DFT results

Calculations on the band of the O-H stretch of weakly hydrogen-bonded OH bonded to Si (2 modes per cell) at the reacting site after the step O-SiMe3* + ZrCl4 → O-ZrCl3* + SiMe3Cl (earlier: SiMe3(NMe2) binds at O-H and loses NMe2 as HNMe2) on (101)-oriented alpha-cristobalite SiO$_{2}$ with 4.9 Q3 Si-OH surface sites per nm² (1.6 nm² cell) with r²SCAN+rVV10 (remark: such values missed their lab check in r2SCAN+rVV10; the product may have lower forms; rough for a hydrogen-bonded group) yield an anharmonic wavenumber (Morse estimate) of 3592 cm-1. Calculations on lanthanum-site chromium in hexagonal La$_{2}$O$_{3}$ (net spin 4 μB at charge -1 and 5 μB at charge -2, in a metastable form at charge -1) with HISS (remark: one charge is never the lowest (negative U); the spin is unsure; the host also self-traps holes; such values missed their lab check) yield an emission width at 0 K (hole capture at charge -2) of 0.50 eV. With PBEsol on HSE06 geometries, we obtain for a defect pair of silicon-site germanium and carbon-site boron in 4H-SiC (4H polytype, charge 0, spin 1/2, on the hexagonal site of Si and the quasi-cubic site of C, about C1 symmetry, nucleus: Si with 3 C at 1.87 to 1.90 Å and 1 B at 1.98 Å, 1.98 Å from the atom with the most spin) (remark: the isotropic part lacks core polarization) an isotropic ²⁹Si hyperfine coupling a of -23.4 MHz and an axial ²⁹Si hyperfine coupling b (A∥ = a + 2b) of -14.0 MHz. With ωB97X-D3(BJ), we obtain for gaseous BMe3(PMe3)⁺ (doublet, cation of: trimethyl(trimethylphosphine)boron) a zero-point energy of 6.224 eV. Calculations on an O atom (of a hydroxyl; neighbours In at 2.15 Å (which has 6 O), In at 2.17 Å (5 O), In at 2.40 Å (6 O); H at 0.994 Å; 0.99 Å from the defect) at interstitial H (charge +1; as a hydroxyl; nearest metals In at 2.6 Å, Ga at 2.6 Å, In at 2.7 Å, In at 3.1 Å and In at 3.2 Å) in amorphous In-Ga-Zn oxide (In:Ga:Zn = 2:1:3) with r2SCAN (remark: not checked against measurements; a learned potential made the glass; includes a lasting rearrangement of the glass; without the cell's charged background, about 0.2 eV higher per unit of positive charge; with the core hole its sign may differ) yield an initial-state O 1s binding-energy shift (relative to its element's mean in the defect-free film) of 0.64 eV and an initial-state O 1s binding-energy shift (relative to the same atom without the defect) of 0.45 eV. Calculations on a Zn atom (neighbours O at 1.96, 1.98, 2.01 and 2.05 Å; nearest metal Ga at 2.71 Å; 6.53 Å from the defect) at an O vacancy holding one H (charge 0; as H on metal; the missing O was bonded to 2 Ga and 1 Zn; nearest metals Ga at 1.6 Å, Zn at 1.8 Å, Ga at 3.0 Å, Zn at 3.3 Å and Ga at 3.4 Å) in amorphous Ga-Zn oxide (Ga:Zn = 2:1) with r2SCAN (remark: a learned potential made the glass; this form is never the stable one in HSE06) yield a net s spin on the atom (in its PAW sphere) of 0.001 electrons, a net p spin on the atom (in its PAW sphere) of 0.000 electrons and a net d spin on the atom (in its PAW sphere) of 0.002 electrons. Calculations on the nickel interstitial in HfSiO$_{4}$ (I4$_{1}$/amd) (in the growth that favours it most, with chemical potentials relative to the elements of 0 eV for Ni) with r²SCAN with HSE06 band edges (remark: a lower state may be missing; the defect may not keep this charge in a larger cell; an unsure finite-size correction; not checked against measurements) yield a formation energy with Fermi level at valence band top (charge +4) of -4.06 eV. With harmonic transition-state theory on r²SCAN+rVV10//rev-vdW-DF2, we obtain for the reaction MoF$_{5}$* + SiH$_{3}$* → MoF$_{4}$* + SiH$_{3}$F* on Mo/Si-terminated tetragonal MoSi$_{2}$(110) (remark: the same calculation in rev-vdW-DF2 missed its lab check on barriers; a lower path, on which other bonds change too, may exist) a log10 of the forward rate constant in s⁻¹ (200 °C, per site at unit coverages) of 4.2, a log10 of the forward rate constant in s⁻¹ (300 °C, per site at unit coverages) of 5.6, a log10 of the forward rate constant in s⁻¹ (400 °C, per site at unit coverages) of 6.7 and a log10 of the backward rate constant in s⁻¹ (300 °C, per site at unit coverages) of -4.9. Calculations on Ca migration by the vacancy mechanism in Mo2C (Pbcn) (on Mo's site, paired with a vacancy of Mo, axes a < c < b) with r2SCAN (remark: this method missed its lab check) yield an activation energy of diffusion at a fixed vacancy concentration of 2.37 eV. With DD-PBE0 on HSE06 geometries, we obtain for Si on Ga's site next to interstitial H in zinc-blende GaAs (F-43m) (charge +1, spin 1/2, about C3v symmetry, nucleus: Ga with 4 As at 2.43 to 2.45 Å, 2.43 Å from the atom with the most spin, mean of 3 alike) (remark: this charge is never the stable one; the isotropic part lacks core polarization) an isotropic ⁶⁹Ga hyperfine coupling a of -33.1 MHz and an axial ⁶⁹Ga hyperfine coupling b (A∥ = a + 2b) of -0.99 MHz. With optB88-vdW//rev-vdW-DF2, we obtain for the reaction Cu(P(CH3)3)(Cp)* → Cu(cyclo[CCHCHCHCH])(P(CH3)3)* + H* on Al/Cu-terminated η2-CuAl(001) (axes b < c < a) (remark: this method puts whole depositions too far uphill) a reaction energy (each species adsorbed separately) of -0.54 eV. With PBEsol, we obtain for a single Ni adatom at a close-packed step of Cu(100) (remark: the same calculation in r2SCAN+rVV10 missed its lab check on metal adatoms) an adsorption energy at the step's foot, from the free atom (negative if bound) of -4.596 eV. Calculations on a P atom (in Cl2P; bonded to 2 Cl, and to O of the surface) of reacted PCl3 (split into Cl2P (on Hf and O) and Cl (on Hf)) on bare, unpassivated (-111) surface of the monoclinic polymorph of HfO$_{2}$ (coverage 0.76 per nm²) with HSE06 ΔSCF on r²SCAN+rVV10 geometries (remark: not checked against measurements; other products may be lower) yield a core-level P 2p3/2 binding-energy shift (relative to P bonded to 3 Cl in gaseous PCl3) of -1.11 eV. With LAK on r²SCAN geometries, we obtain for ZnTe (F-43m) with a substitutional antimony concentration of 1.1×10²¹ cm⁻³ (6.25% of the tellurium sublattice) (periodic array of neutral dopants, at the undoped r2SCAN+rVV10 lattice, no spin-orbit coupling) (remark: the same calculation in HSE06 missed its lab check) a theoretical change in the band gap (undoped host with as many holes in jellium) of 0.005 eV, a rise of the absorption edge (undoped host with as many holes in jellium) of 0.458 eV, an optical effective mass (undoped host with as many holes in jellium) of 0.552 m_e and a unscreened plasma energy (undoped host with as many holes in jellium) of 1.67 eV. Calculations on a defect pair of a gallium monovacancy and gallium-site hafnium in monoclinic Ga$_{2}$O$_{3}$ (on the Ga site with 4 O neighbours at a mean 1.84 Å and the Ga site with 4 O neighbours at a mean 1.84 Å, net spin 1 μB at charge -1 and 0 μB at charge -2, in a metastable form at charge -1) with r2SCAN (remark: it has rearranged away from the named sites; one charge is never the lowest (negative U); the host also self-traps holes; such energies were too low in their lab check) yield a vertical photoionization energy (hole release from charge -1) of 1.81 eV. With r²SCAN+rVV10, we obtain for the reaction Hf(NMe2)3* + F* + Ga(NMe2)3(g) → Hf(NMe2)4* + GaF(NMe2)2(g) at a top Hf atom (originally bonded to 6 F; already out on the surface, 6.3 Å from its lattice site) on fluorinated m-HfO$_{2}$(-111), F areal density 18.3 × 10¹⁴ cm⁻² (in a rebuilt form of the surface, 1.31 nm² cell) (remark: not checked against measurements; includes a rearrangement of the surface; the surface has many rebuilt forms, and lower ones may exist; the surface is metastable, as it has a lower form) a reaction energy of the ligand's uptake of 0.00 eV. Calculations on the aqueous equilibrium [Mg(C6H4O2)(H2O)4] ⇌ [Mg(C6H4O2)(OH)(H2O)2]⁻ + H2O + H⁺ (ligand, in any protonation state: catecholate) with LC-ωPBE-D3(BJ)/SMD//B3LYP-D4 with no outer waters and a literature proton hydration energy (remark: the same calculation in ωB97M-V/SMD missed its lab check; the method's mean absolute error on like measurements is 4.1 log units) yield a pKa at 25 °C of 15.5. With DD-PBE0 on HSE06 geometries, we obtain for a defect pair of gallium-site magnesium and nitrogen-site fluorine in α-GaN (charge 0, spin 1/2, about C1 symmetry, nucleus: Ga with 3 N at 1.95 to 1.96 Å, with the most spin) (remark: this charge is never the stable one) a quadrupole coupling eQVzz/h of ⁶⁹Ga of 25.6 MHz and a net spin on the atom (in its Voronoi cell) of 0.384 electrons. Calculations on a single Ga interstitial in amorphous SiOₓ, x = 1.75 (mean over cells' lowest sites) with DD-PBE0 on r²SCAN geometries (remark: not checked against measurements; the glass is a bond-switching model; a charge between them is left out, as it didn't stay on the guest) yield a transition level above valence band (+3/+1) of 1.68 eV. With RPBE on r²SCAN geometries, we obtain for vacancy-mediated migration of osmium in Ni$_{2}$Si (Pnma) (on Ni's site, paired with a vacancy of Ni, axes b < a < c) (remark: not checked against measurements) a solute-vacancy binding energy (positive if they attract) of 0.15 eV. With HSE06 on r²SCAN geometries, we obtain for an O atom (bonded to 1 Ga and 3 Zn at 1.86 to 2.11 Å) in Ga-Zn-O in the amorphous phase (Ga:Zn at. ratio 1:2) (defect-free, quenched sample 3) (remark: such values missed their lab check; a learned potential made the glass; the sign means little, as η is near 1) a quadrupole coupling C_Q of ¹⁷O of -3.51 MHz. Calculations on a Hf atom (bonded to 5 O at 1.93 to 2.13 Å; 2.1 Å from the defect's centre; 1.5 Å into the amorphous HfO2 from the interface) at an O vacancy (charge 0; 0.5 Å into the amorphous In3GaZn2O8 from the interface) in a stack of amorphous HfO$_{2}$/amorphous In$_{3}$GaZn$_{2}$O$_{8}$ heterostructure with PBEsol ΔSCF on HSE06 geometries (remark: atoms' shifts narrowly missed their lab check; one small model of the interface; the frozen core made Hf's shifts 21% too large in test molecules) yield a core-level Hf 4f binding-energy shift (relative to the same atom without the defect) of 0.09 eV, an initial-state part of the Hf 4f shift (relative to the same atom without the defect) of 0.21 eV and a final-state (screening) part of the Hf 4f shift (relative to the same atom without the defect) of -0.12 eV. With transition-state theory with Eckart tunneling on PBE0-D3(BJ)//ωB97X-D3(BJ), we obtain for the gas-phase oxidative addition TaHCp2 + N2H4 → TaH(NH2)2Cp2 (remark: the same calculation in ωB97M-V missed its lab check on rates; needs a change of spin, so may be far slower; may be far slower at low pressure; a path in another spin may be far faster; strong spin-orbit coupling is left out) a log10 of the rate constant in cm³ molecule⁻¹ s⁻¹ (100 °C, triplet path, high-pressure limit) of -31.1, a log10 of the rate constant in cm³ molecule⁻¹ s⁻¹ (200 °C, triplet path, high-pressure limit) of -28.7, a log10 of the rate constant in cm³ molecule⁻¹ s⁻¹ (300 °C, triplet path, high-pressure limit) of -26.5 and a log10 of the rate constant in cm³ molecule⁻¹ s⁻¹ (400 °C, triplet path, high-pressure limit) of -24.7. With PBEsol, we obtain for the band of the bend of OH bonded to Al (mixed with the Al-O stretch of OH bonded to Al; 3 modes per cell) at the reacting site before the step O-H* + SiMe3(NMe2) → O-SiMe3* + HNMe2 on AlN(10-10), with one OH on each top Al and one H on each top N (0.9 nm² cell) a harmonic wavenumber (intensity-weighted mean) of 834 cm-1.